DFT results

crystal  symmetry  case  functional  remark  change in fault energy per 1% of sites, estimated for a dilute random solid solution [mJ/m²]
Rh  Fm-3m, cubic  substitutional Pd on the Rh site at the (111) intrinsic stacking fault  r2SCAN meta-GGA  this method missed its lab check  -1.1
Cu  Fm-3m  Se on Cu's site at the coherent twin boundary on (111)  r2SCAN meta-GGA  this method missed its lab check  -6.1